GaLiNiCa (R3m) by PBEsol -> theoretical band gap E_g 0.00 eV
MgHfIr2 (Fm-3m) by r²SCAN -> lowest Γ-point phonon frequency excluding acoustic modes (imaginary reported as negative) 158.1 cm⁻¹
hexagonal mercury oxide by rVV10 -> lowest Γ-point phonon frequency excluding acoustic modes (imaginary reported as negative) 37.31 cm⁻¹
HgCd4Te5 (I-4) by r²SCAN -> hole effective mass m_h* harmonically averaged over directions 0.163 mₑ
stannite HgCu2SiTe4 (I-42m) by PBE0+SOC -> theoretical minimum direct band gap 1.268 eV
FeNbTi (Imma) by LDA -> N(E) within ~0.2 eV of E_F 0.957 states/eV per atom
LiNaSe (F-43m) by TASK -> theoretical minimum direct band gap 4.920 eV
SnGe3S2Se6 (Pm) by r²SCAN+D3(BJ) (remark: without LO-TO splitting) -> ω_max(Γ) 336 cm⁻¹